We ran DFT-PBE on SrPbHfTiO6 (space group I-4) (+2% biaxial strain in the (100) plane) and found that its calculated direct gap E$_{g}$,dir is 2.754 eV. When AlGaSb$_{2}$ (space group P$\bar{4}$m2, no. 115) (+3% uniaxial strain along [110], other dimensions held) is calculated with DFT-HSE06, the calculated direct gap E$_{g}$,dir is 0.682 eV.